DFT results

amorphous InGaZnO4, H atom (neighbours Ga at 1.74 Å (which has 4 O), Zn at 1.79 Å (4 O); nearest O at 2.45 and 2.48 Å) at an O vacancy holding one H (charge 0; as H on metal; the missing O was bonded to 2 In and 1 Zn; nearest metals In at 2.0 Å, In at 2.0 Å, Zn at 2.2 Å, Ga at 2.9 Å and Ga at 3.0 Å) | LAK on r²SCAN geometries (remark: a learned potential made the glass; it may ionize in a larger cell; this form is never the stable one in HSE06) | atomic s spin population ρs in the PAW sphere: 0.019 electrons
gallium zinc oxide (amorphous, 1 Ga per 1 Zn), O atom (neighbours Ga at 1.90 Å (which has 3 O), Ga at 1.95 Å (4 O), Zn at 1.99 Å (4 O), Zn at 2.15 Å (4 O); 1.58 Å from the defect) at an O vacancy (charge +1; the missing O was bonded to 2 Ga and 1 Zn; nearest metals Ga at 1.6 Å, Ga at 2.0 Å, Zn at 2.4 Å, Zn at 3.1 Å and Zn at 3.2 Å) | HSE06 on r²SCAN geometries (remark: a learned potential made the glass; this form is never the stable one in HSE06) | atomic s spin population ρs in the PAW sphere: 0.006 electrons | p-orbital spin population in the atom's PAW sphere: 0.048 electrons
indium gallium oxide (amorphous, 2 In per 1 Ga), In atom (neighbours O at 2.05, 2.13, 2.18, 2.25, 2.25 and 2.31 Å; nearest metal In at 2.94 Å; 6.07 Å from the defect) at an O vacancy holding one H (charge 0; as H on metal; the missing O was bonded to 2 In and 2 Ga; nearest metals In at 1.8 Å, Ga at 2.1 Å, In at 2.5 Å, Ga at 2.9 Å and In at 3.0 Å) | DFT-r2SCAN (remark: a learned potential made the glass; it may ionize in a larger cell; this form is never the stable one in HSE06) | atomic s spin population ρs in the PAW sphere: 0.003 electrons | p-orbital spin population in the atom's PAW sphere: 0.001 electrons | nd↑ − nd↓ in the atom's PAW sphere: 0.000 electrons
In-Ga-Zn oxide (amorphous, 2:3:1 metal atomic ratio), O atom (neighbours Ga at 1.80 Å (which has 3 O), Ga at 1.81 Å (4 O); 3.23 Å from the defect) at an O vacancy holding one H (charge 0; as H on metal; the missing O was bonded to 2 In, 1 Ga and 1 Zn; nearest metals In at 2.0 Å, Zn at 2.2 Å, Ga at 2.4 Å, In at 2.9 Å and Ga at 3.5 Å) | HSE06 on r²SCAN geometries (remark: a learned potential made the glass; it may ionize in a larger cell; this form is never the stable one in HSE06) | atomic s spin population ρs in the PAW sphere: 0.003 electrons | p-orbital spin population in the atom's PAW sphere: 0.046 electrons
In-Ga-Zn oxide (amorphous, 1:1:4 metal atomic ratio), In atom (neighbours O at 2.03, 2.15, 2.19 and 2.26 Å; H at 1.78 Å; nearest metal Zn at 3.00 Å; 1.78 Å from the defect) at an O vacancy with one H 2.5 Å away (charge 0; as H on metal; the missing O was bonded to 1 In, 1 Ga and 2 Zn; the metals nearest to the vacant site are Ga at 1.8 Å, Zn at 2.1 Å, In at 2.4 Å, Zn at 2.5 Å and Ga at 3.3 Å) | LAK on r²SCAN geometries (remark: a learned potential made the glass; this form is never the stable one in HSE06) | atomic s spin population ρs in the PAW sphere: -0.003 electrons | p-orbital spin population in the atom's PAW sphere: 0.000 electrons | nd↑ − nd↓ in the atom's PAW sphere: 0.004 electrons
In-Ga-Zn oxide (amorphous, 1:3:6 metal atomic ratio), Ga atom (neighbours O at 1.81, 1.84, 1.87 and 1.87 Å; nearest metal Zn at 2.84 Å; 4.39 Å from the defect) at an O vacancy holding one H (charge 0; as H on metal; the missing O was bonded to 1 In, 1 Ga and 1 Zn; nearest metals Ga at 2.1 Å, Zn at 2.2 Å, In at 2.2 Å, Zn at 3.3 Å and Zn at 3.5 Å) | LAK on r²SCAN geometries (remark: a learned potential made the glass; it may ionize in a larger cell; this form is never the stable one in HSE06) | atomic s spin population ρs in the PAW sphere: 0.004 electrons | p-orbital spin population in the atom's PAW sphere: 0.003 electrons | nd↑ − nd↓ in the atom's PAW sphere: 0.001 electrons
amorphous Ga-Zn oxide (Ga:Zn = 2:1), H atom (neighbours Zn at 1.76 Å (which has 3 O), Ga at 1.80 Å (3 O); nearest O at 2.64 and 2.67 Å) at an O vacancy holding one H (charge 0; as H on metal; the missing O was bonded to 2 Ga and 1 Zn; nearest metals Ga at 1.8 Å, Zn at 2.0 Å, Ga at 2.4 Å, Ga at 2.6 Å and Zn at 3.2 Å) | DFT-r2SCAN (remark: a learned potential made the glass; it may ionize in a larger cell; this form is never the stable one in HSE06) | atomic s spin population ρs in the PAW sphere: 0.026 electrons
In-Ga-Zn oxide (amorphous, 3:1:1 metal atomic ratio), In atom (neighbours O at 2.08, 2.13, 2.19 and 2.20 Å; nearest metal Ga at 3.05 Å; 1.87 Å from the defect) with the most spin in its sphere at an O vacancy holding one H (charge 0; as H on metal; the missing O was bonded to 2 In and 1 Zn; nearest metals In at 1.9 Å, Zn at 2.0 Å, In at 2.5 Å, Ga at 3.3 Å and In at 3.5 Å) | DFT-r2SCAN (remark: a learned potential made the glass; it may ionize in a larger cell; this form is never the stable one in HSE06) | atomic s spin population ρs in the PAW sphere: 0.117 electrons | p-orbital spin population in the atom's PAW sphere: 0.094 electrons | nd↑ − nd↓ in the atom's PAW sphere: 0.003 electrons
In-Ga-Zn oxide (amorphous, 3:2:1 metal atomic ratio), In atom (neighbours O at 2.03, 2.07, 2.14, 2.14 and 2.31 Å; nearest metal In at 3.02 Å; 2.53 Å from the defect) at an O vacancy with one H 3.1 Å away (charge 0; as H on metal; the missing O was bonded to 2 In and 2 Ga; the metals nearest to the vacant site are Zn at 2.2 Å, In at 2.2 Å, In at 2.3 Å, In at 2.5 Å and Ga at 3.6 Å) | DFT-r2SCAN (remark: a learned potential made the glass; it may ionize in a larger cell; this form is never the stable one in HSE06) | atomic s spin population ρs in the PAW sphere: 0.008 electrons | p-orbital spin population in the atom's PAW sphere: 0.001 electrons | nd↑ − nd↓ in the atom's PAW sphere: 0.001 electrons
amorphous In-Ga oxide (In:Ga = 1:5), Ga atom (neighbours O at 1.84, 1.87, 1.87, 1.87 and 2.25 Å; nearest metal Ga at 2.90 Å; 5.66 Å from the defect) at an O vacancy holding one H (charge 0; as H on metal; the missing O was bonded to 4 Ga; nearest metals Ga at 1.9 Å, Ga at 2.1 Å, Ga at 2.5 Å, Ga at 2.5 Å and Ga at 2.6 Å) | DFT-r2SCAN (remark: a learned potential made the glass; it may ionize in a larger cell; this form is never the stable one in HSE06) | atomic s spin population ρs in the PAW sphere: 0.006 electrons | p-orbital spin population in the atom's PAW sphere: 0.004 electrons | nd↑ − nd↓ in the atom's PAW sphere: 0.001 electrons
In-Ga-Zn oxide (amorphous, 4:2:3 metal atomic ratio), H atom (neighbours Ga at 1.68 Å (which has 2 O), Zn at 1.91 Å (4 O); nearest O at 2.64 and 2.94 Å) at an O vacancy holding one H (charge 0; as H on metal; the missing O was bonded to 1 In, 1 Ga and 1 Zn; nearest metals Ga at 2.1 Å, Zn at 2.2 Å, In at 2.5 Å, Zn at 3.0 Å and Zn at 3.5 Å) | HSE06 on r²SCAN geometries (remark: a learned potential made the glass; it may ionize in a larger cell; this form is never the stable one in HSE06) | atomic s spin population ρs in the PAW sphere: 0.023 electrons
amorphous In-Zn oxide (In:Zn = 2:1), In atom (neighbours O at 2.13, 2.17, 2.17 and 2.18 Å; nearest metal Zn at 3.10 Å; 2.05 Å from the defect) with the most spin in its sphere at an O vacancy holding one H (charge 0; as H on metal; the missing O was bonded to 2 In and 1 Zn; nearest metals In at 2.1 Å, In at 2.2 Å, Zn at 2.8 Å, In at 3.5 Å and Zn at 3.7 Å) | DFT-r2SCAN (remark: a learned potential made the glass; it may ionize in a larger cell; this form is never the stable one in HSE06) | atomic s spin population ρs in the PAW sphere: 0.154 electrons | p-orbital spin population in the atom's PAW sphere: 0.088 electrons | nd↑ − nd↓ in the atom's PAW sphere: 0.001 electrons